Calculated properties

According to r2SCAN+rVV10, the reaction NH3(g) → N(surface) + 3/2 H2(g) on iridium (111) surface, bare before adsorption, with 15.7 × 10¹⁴ N atoms/cm² adsorbed (0.76 nm² surface cell) (remark: this method missed its lab check; a rebuilt layer, which a real surface needn't reach) has an avg. reaction energy, zero to current coverage of 1.65 eV. According to r2SCAN-D4//ωB97X-D3(BJ), the gas-phase dissociative ionization e⁻ + AlMe(OSiMe3) → AlMe + OSiMe3⁺ (rearranged) + 2 e⁻ (remark: not checked against measurements) has a 0 K thermochemical limit for the reaction of 10.49 eV. At the r²SCAN level, an O atom (neighbours Ga at 1.82 Å (which has 4 O), In at 2.10 Å (4 O), In at 2.12 Å (5 O); 3.36 Å from the defect) at an O vacancy holding one H (charge 0; as H on metal; the missing O was bonded to 1 In and 2 Zn; nearest metals Zn at 1.8 Å, In at 1.9 Å, Zn at 2.1 Å, Zn at 2.5 Å and Zn at 3.2 Å) in low-density non-crystalline InGaZnO4 (mass density 5.24 g/cm³) (remark: not checked against measurements; a learned potential made the glass; this form is never the stable one in HSE06) shows a ¹⁷O isotropic hfcc of -56.3 MHz, a principal ¹⁷O HFCC (smallest in magnitude) of -45.4 MHz, an intermediate-magnitude principal value of the ¹⁷O hyperfine tensor of -45.4 MHz and a ¹⁷O HFC tensor principal value of greatest magnitude of -78.0 MHz. At the harmonic transition-state theory on optB88-vdW//rev-vdW-DF2 level, cyclo[C(CH2CH3)CH2CH2CH2CH]* → cyclo[C(CH2CH3)CH2CH2CHCH]* + H* on Si-terminated IrSi(011) (b < a < c) (remark: the same calculation in rev-vdW-DF2 missed its lab check on barriers) shows a decadic logarithm of the forward rate coefficient in s⁻¹ at 200 °C of 6.2, a decadic logarithm of the forward rate coefficient in s⁻¹ at 300 °C of 7.5, a decadic logarithm of the forward rate coefficient in s⁻¹ at 400 °C of 8.4, a log10 of the reverse reaction rate per site in s⁻¹ at unit coverages and 300 °C of 6.0 and a log10 of the probability of reaction per surface impingement from the gas at 300 °C of -0.3. According to r²SCAN, substitutional Ga on the Ni site (Ga_Ni) in orthorhombic nickel monosilicide in Pnma (remark: not checked against measurements) has an Ω_rel of 7.6 Å^3, a slope of the defect formation energy versus biaxial strain in the (001) plane (tensile positive) of -155 meV/% and a strain derivative of the defect formation energy under uniaxial tension along [100] of -3 meV/%. According to BEEF-vdW on rescaled rev-vdW-DF2 geometries, a single nitrogen solute atom on a substitutional site 4.1 Å below the (111) surface of copper (N displaced from the lattice site after relaxation) (remark: the same calculation in rev-vdW-DF2 missed its lab check on pure metals) has a formation energy of substitutional N at the Cu site relative to NH3(g) − 3/2 H2(g) and Cu(s) of 3.55 eV. According to r2SCAN on HSE06 geometries, a pair made of substitutional O on the As site and the Ga vacancy (O_As–V_Ga) in zinc-blende gallium arsenide (charge 0, spin 1, about Cs symmetry, nucleus: As with 4 Ga at 2.45 to 2.49 Å, 6.77 Å from the atom with the most spin, mean of 2 alike) has a ⁷⁵As nuclear quadrupole coupling constant of 17.2 MHz and a Voronoi spin population of the atom of 0.030 electrons. At the ωB97M-V//ωB97X-D3(BJ) level, the gas-phase DEA reaction C2HF3 + e⁻ → C2F3⁻ + H (parent molecule: trifluoroethylene) (remark: not checked against measurements) shows a 0 K thermochemical limit for the reaction of 2.62 eV. At the r2SCAN+rVV10 level, WCl5 on amorphous Al2O3 with 7.2 OH/nm² (adsorbed as the whole molecule, 0.90 per square nanometre) (remark: one small patch, and a learned potential made the glass; the surface is metastable, as it has a lower form) shows a d_min(W_ads-O_surf) of 2.06 Å, an O-H(surf)···Cl hydrogen bond length (shortest, H···Cl) of 2.26 Å and a largest change in tungsten-chlorine bond length on adsorption of 0.147 Å. At the r2SCAN+rVV10 level, hydroxylated monoclinic HfO2(-111), with 2.3 terminal OH and 2.3 bridging OH per nm², after adsorbing 1.5 HF per nm² (1.31 nm² cell) shows a change in the vacuum level from the unmodified surface, with potentials aligned deep in the slab of -0.28 eV. According to RPBE, a single In adatom on Ta(110) (unreacted with the surface) (remark: the same calculation in r2SCAN+rVV10 missed its lab check) has an energy released on adsorbing a free atom from vacuum (positive if exothermic) of 2.41 eV. According to ωB97M-V without VV10//ωB97X-D3(BJ), gaseous Si(SiMe3)Cl3 (name: trichloro(trimethylsilyl)silane) (remark: not checked against measurements) has an α_iso (static, electronic) of 19.5 Å^3. At the GGA-PBEsol level, GaN:La (25 cat%), layered hexagonal structure with the layers fixed flat (zero stress, one Ga36La12N48 special quasirandom structure (SQS)) (remark: not checked against measurements) shows a ΔE vs. wurtzite (B4) of 347.7 meV per formula unit. According to r2SCAN+rVV10, substitutional Si on the Al site (Si_Al) in aluminum antimonide in F-43m has an unpaired-spin count for q = +1 of 0.0, an unpaired-spin count for q = 0 of 1 and an unpaired-spin count for q = -1 of 0.0. At the r2SCAN on r2SCAN+rVV10 geometries level, a C atom (in C6H7; bonded to 3 C, and to Si of the surface) of reacted Pt(MeCp)Me3 (split into C8H13Pt (on Si) and CH3 (on Si)) on clean (100) surface of silicon with p(2×2) ordering of buckled dimers (coverage 0.85 × 10¹⁴ cm⁻²) (remark: other products may be lower) shows an atoms-in-molecules (AIM) charge on C in the ground state of -0.48 e, a q_Bader(C) with the core hole (hole charge included) of -1.35 e and an adsorbate's uptake of Bader electrons in response to core ionisation (overstates the charge transfer) of 0.31. According to HSE06-D3(BJ)//r2SCAN+rVV10, the reaction F* + SiMe3(NMe2) → NMe2* + SiMe3F (SiMe3(NMe2) = (dimethylamino)trimethylsilane) on amorphous SiO2 bearing 4.1 fluorine atoms per square nanometer (1.45 nm² supercell) (remark: not checked against measurements; one patch of a glass that a learned potential made; the slab has a lower form) has a reaction energy with the products still adsorbed, referenced to the separated reactants of -1.11 eV, an overall reaction energy, separated reactants to separated products of -0.58 eV and a desorption energy E_des of the gas-phase product of 0.53 eV. At the HSE06 on r2SCAN geometries level, F-43m GaAs containing 6.9×10²⁰ cm⁻³ of Zn_Ga defects (3.12% of Ga sites) (periodic charge-neutral doping, pristine r2SCAN lattice constants, SOC not included) (remark: not checked against measurements) shows a free holes per dopant of 1 and a calculated host E_g without dopants of 1.304 eV. According to ωB97X-D3(BJ), the transition state of the gas-phase oxidative addition Pt(acac)2 + SiH4 → PtH(SiH3)(acac)2 (singlet path; acac: acetylacetonate) has a magnitude of the imaginary vibrational frequency of 288 cm-1 and a q_Hirshfeld (first reactant fragment) of 0.04 e. According to r2SCAN-D4//ωB97X-D3(BJ), e + MoH2Cl3 → H + MoHCl3+ + 2e (dissociative ionization, gas phase) (remark: not checked against measurements) has a 0 K thermochemical limit for the reaction of 10.64 eV. At the transition-state theory on r2SCAN-D4//PBE0-D3(BJ) level, the gas-phase reaction AsEt3 + NH3 → AsEt2(NH2) + C2H6 (remark: not checked against measurements; the barrier from the reactants' complex may be much higher) shows a log10 of the reaction frequency per molecule (s⁻¹) in 100 Pa of co-reactant at 200 °C of -24.5, a log10 of the reaction frequency per molecule (s⁻¹) in 100 Pa of co-reactant at 300 °C of -19.8 and a log10 of the reaction frequency per molecule (s⁻¹) in 100 Pa of co-reactant at 400 °C of -16.4. At the PBE0-D3(BJ)/SMD//B3LYP-D4 with no outer waters level, the aqueous-phase ligand substitution [Ba(H2O)9]²⁺ + C4H4O6²⁻ → [Ba(C4H4O6)(H2O)7] + 2 H2O (ligand, in any protonation state: L-tartrate) (remark: the same calculation in ωB97M-V/SMD missed its lab check; the method's mean absolute error on like measurements is 8.8 log units) shows a log K for binding at 25 °C of 2.3. At the rev-vdW-DF2//r2SCAN+rVV10 level, the reaction MoCl5 → MoCl4* + Cl* (dissociative adsorption) on uncovered W(110) surface (1.13 nm² surface cell) (remark: not checked against measurements; its electronic state is in doubt) shows an adsorption energy before reaction, E(adsorbed) − E(separated) of -6.19 eV. At the r2SCAN+rVV10 level, the reaction O-Mg(C5H5)* + H2O → O-Mg(OH)* + CpH (co-reactant's ligand exchange; following O-H* + MgCp2 → O-Mg(C5H5)* + CpH; the grafted Mg is bonded to one O and two OH of the surface) on hydroxylated MgO(111) at a bridging OH density of 13.1 nm⁻² (0.91 nm² surface cell) (remark: not checked against measurements) shows an adsorption energy before reaction, E(adsorbed) − E(separated) of -0.78 eV, a reaction energy ΔE, separated reactants → separated products of 0.37 eV, a reaction energy to the adsorbed product state, referenced to the separated reactants, before desorption of 0.00 eV and a desorption energy E_des (gaseous product) of 0.37 eV. At the RPBE//r2SCAN+rVV10 level, the reaction S(surface) + 1/2 F2(g) → F(surface) + 1/2 S2(g) on F-doped monolayer MoS2, F substituting for S at 8.6 nm⁻² (1.40 nm² surface cell) (remark: not checked against measurements; a rebuilt layer, which a real surface needn't reach) shows an avg. reaction energy, zero to current coverage of -0.58 eV.